DFT results

compound	space group	system	functional	remark	principal ²⁷Al hyperfine value (smallest in size) [MHz]	principal ²⁷Al hyperfine value (middle in size) [MHz]	principal ²⁷Al hyperfine value (largest in size) [MHz]
wurtzite AlN	P63mc	Li on Al's site next to O on N's site, charge +1, spin 1, about Cs symmetry, nucleus: Al with 4 N at 1.87 to 1.89 Å, 1.89 Å from the atom with the most spin, mean of 2 alike, the higher in isotropic coupling's size of 2 such	HSE06 hybrid DFT	the isotropic part lacks core polarization	-12.5	-13.7	-14.0